DFT results

At the HSEsol level, In$_{4}$SnTe$_{8}$ (R3m) shows a density of 6.21 g cm⁻³ and an energy above the convex hull of competing phases of 77 meV per atom. At the r²SCAN level, MgSc$_{2}$S$_{3}$ (P$\bar{3}$m1) shows a 300 K resistivity of 8-nm-wide square nanowires from r2SCAN, corrected for spin-orbit interaction where applicable of 65.1 μΩ·cm, an electron transport relaxation time τ$_{tr}$ at 300 K (Drude model, r2SCAN, incl. any SOC correction) of 6.7 fs, a phonon-limited resistivity at 77 K from the Ziman formula (r2SCAN, including any spin-orbit correction) of 10.20 μΩ·cm, an unscreened free-carrier plasma energy (r2SCAN meta-GGA, any SOC correction included) of 3.23 eV, a relative temperature coefficient of the electron-phonon resistivity, d(ln ρ)/dT, at 300 K of 0.368 % per K and a ratio of worst-direction to best-direction resistivity in r2SCAN, after any SOC correction of 11.93. At the r²SCAN level, a (001)-oriented surface of Ba$_{2}$SrTi$_{2}$O$_{7}$ (I4/mmm) shows an ionisation energy of 3.34 eV. At the Boltzmann equation in r2SCAN+U level, MgVO$_{3}$ (Cmcm) shows a wave-like tunneling fraction of the lattice thermal conductivity at 300 K from the Boltzmann transport equation with r2SCAN+U of 2.51 % and an average frequency-normalised phonon broadening at 300 K at the r2SCAN+U level of 1.7 %.